{"compound": "Cd2LuPt", "space_group": "Cmcm, No. 63", "method": "GAM", "density of states within about 0.2 eV of the Fermi level [states/eV per atom]": 0.452}
{"compound": "AgInSn", "space_group": "F-43m, No. 216", "method": "HSE06", "density of states within about 0.2 eV of the Fermi level [states/eV per atom]": 0.291, "mean Fermi velocity [10⁵ m/s]": 10.33}